Computed values

H-passivated Si(111) (one H per top Si atom) in which 7.8 H/nm² have been swapped for Cl, reaction H(surface) + 1/2 Cl2(g) → Cl(surface) + 1/2 H2(g), 1.15 nm² surface cell | r2SCAN+rVV10 (remark: this method missed its lab check on metals) | mean reaction energy between zero coverage and this coverage: -1.77 eV
hydroxylated m-HfO2(-111) [2.3 terminal + 2.3 bridging OH nm⁻², 4.6 OH nm⁻² → Cl], reaction OH(surface) + 1/2 Cl2(g) → Cl(surface) + 1/2 O2(g) + 1/2 H2(g), 1.31 nm² surface cell | rev-vdW-DF2//r2SCAN+rVV10 (remark: not checked against measurements) | mean reaction energy between zero coverage and this coverage: 1.32 eV